Simulation summary

Calculations on a single Sb adatom at a B step (with a triangular microfacet) of Ag(111) with transition-state theory on PBEsol with r²SCAN+rVV10's prefactor (remark: the same calculation in r2SCAN+rVV10 missed its lab check on barriers; the prefactor is assumed, and may be tenfold off; only a scale, as the barrier is under 3 kT) yield a step-edge exchange rate per path for adatom descent at 25 °C of 1.2e+11 s⁻¹, a step-edge exchange rate per path for adatom descent at 100 °C of 2.1e+11 s⁻¹, a step-edge exchange rate per path for adatom descent at 250 °C of 3.9e+11 s⁻¹ and a step-edge exchange rate per path for adatom descent at 400 °C of 5.5e+11 s⁻¹.

With transition-state theory on PBEsol, we obtain for a single Al adatom at an A-type step on Al(111) with Ti in every other edge site (remark: the same calculation in r2SCAN+rVV10 missed its lab check on barriers; probably depends on the cell's size; the added element's arrangement is assumed; the prefactor is assumed, and may be tenfold off; only a scale, as the barrier is under 3 kT) a step-edge exchange rate per path for adatom descent at 250 °C of 8e+11 s⁻¹ and a step-edge exchange rate per path for adatom descent at 400 °C of 1.3e+12 s⁻¹.

With transition-state theory on r²SCAN+rVV10, we obtain for an isolated Cu adatom at the A-type step (square microfacet) of Zn(0001) (remark: this method missed its lab check on barriers; the adatom is metastable, as it's lower once it enters or rearranges the surface; only a scale, as the barrier is under 3 kT) a step-edge exchange rate per path for adatom descent at 25 °C of 1.8e+12 s⁻¹, a step-edge exchange rate per path for adatom descent at 100 °C of 1.8e+12 s⁻¹, a step-edge exchange rate per path for adatom descent at 250 °C of 1.8e+12 s⁻¹ and a step-edge exchange rate per path for adatom descent at 400 °C of 1.9e+12 s⁻¹.

With transition-state theory on PBEsol, we obtain for an adsorbed Nb monomer at a type-B step (triangular microfacet) on Pt(111) (remark: the same calculation in r2SCAN+rVV10 missed its lab check on barriers; the adatom is metastable, as it's lower once it enters or rearranges the surface; the prefactor is assumed, and may be tenfold off) a step-edge exchange rate per path for adatom descent at 25 °C of 1.4e+11 s⁻¹.

Calculations on a single Ru adatom at an A step (with a square microfacet), with Mn in every third site of its edge, of Ru(0001) with transition-state theory on r²SCAN+rVV10 with PBEsol's prefactor (remark: this method missed its lab check on barriers; the program warned about an electronic state; the added element's arrangement is assumed; the prefactor is assumed, and may be tenfold off) yield a step-edge exchange rate per path for adatom descent at 25 °C of 170000 s⁻¹, a step-edge exchange rate per path for adatom descent at 100 °C of 5e+06 s⁻¹, a step-edge exchange rate per path for adatom descent at 250 °C of 2.3e+08 s⁻¹ and a step-edge exchange rate per path for adatom descent at 400 °C of 2e+09 s⁻¹.

Calculations on an adsorbed Pt monomer at a type-B step (triangular microfacet) on Pd(111) with transition-state theory on PBEsol (remark: the same calculation in r2SCAN+rVV10 missed its lab check on barriers; the adatom is metastable, as it's lower once it enters or rearranges the surface; the program warned about an electronic state; the prefactor is assumed, and may be tenfold off) yield a step-edge exchange rate per path for adatom descent at 25 °C of 3.5e+08 s⁻¹, a step-edge exchange rate per path for adatom descent at 100 °C of 1.9e+09 s⁻¹, a step-edge exchange rate per path for adatom descent at 250 °C of 1.4e+10 s⁻¹ and a step-edge exchange rate per path for adatom descent at 400 °C of 4e+10 s⁻¹.

With transition-state theory on PBEsol with r²SCAN+rVV10's prefactor, we obtain for an adsorbed Au monomer at a type-B step (triangular microfacet) on Mg(0001) (remark: the same calculation in r2SCAN+rVV10 missed its lab check on barriers; the adatom is metastable, as it's lower once it enters or rearranges the surface; the prefactor is assumed, and may be tenfold off; only a scale, as the barrier is under 3 kT) a step-edge exchange rate per path for adatom descent at 25 °C of 1.1e+12 s⁻¹, a step-edge exchange rate per path for adatom descent at 100 °C of 1.2e+12 s⁻¹, a step-edge exchange rate per path for adatom descent at 250 °C of 1.3e+12 s⁻¹ and a step-edge exchange rate per path for adatom descent at 400 °C of 1.3e+12 s⁻¹.

With transition-state theory on PBEsol, we obtain for a single Rh adatom at an A step (with a square microfacet), with Bi in every second site of its edge, of Rh(111) (remark: the same calculation in r2SCAN+rVV10 missed its lab check on barriers; the adatom is metastable, as it's lower once it enters or rearranges the surface; the added element's arrangement is assumed; the prefactor is assumed, and may be tenfold off) a step-edge exchange rate per path for adatom descent at 25 °C of 1.5e+08 s⁻¹, a step-edge exchange rate per path for adatom descent at 100 °C of 1.2e+09 s⁻¹, a step-edge exchange rate per path for adatom descent at 250 °C of 1.2e+10 s⁻¹ and a step-edge exchange rate per path for adatom descent at 400 °C of 4.3e+10 s⁻¹.

Calculations on an isolated Fe adatom at the A-type step (square microfacet) of Cu(111) with transition-state theory on RPBE with r²SCAN+rVV10's prefactor (remark: the same calculation in r2SCAN+rVV10 missed its lab check on barriers; the prefactor is assumed, and may be tenfold off) yield a step-edge exchange rate per path for adatom descent at 25 °C of 3.4e+07 s⁻¹, a step-edge exchange rate per path for adatom descent at 100 °C of 3.2e+08 s⁻¹, a step-edge exchange rate per path for adatom descent at 250 °C of 4e+09 s⁻¹ and a step-edge exchange rate per path for adatom descent at 400 °C of 1.6e+10 s⁻¹.

Calculations on an isolated Cu adatom at the A-type step (square microfacet) of Ti(0001) with transition-state theory on RPBE with PBEsol's prefactor (remark: the same calculation in r2SCAN+rVV10 missed its lab check on barriers; the prefactor is assumed, and may be tenfold off) yield a step-edge exchange rate per path for adatom descent at 25 °C of 39000 s⁻¹, a step-edge exchange rate per path for adatom descent at 100 °C of 1.4e+06 s⁻¹, a step-edge exchange rate per path for adatom descent at 250 °C of 8.4e+07 s⁻¹ and a step-edge exchange rate per path for adatom descent at 400 °C of 8e+08 s⁻¹.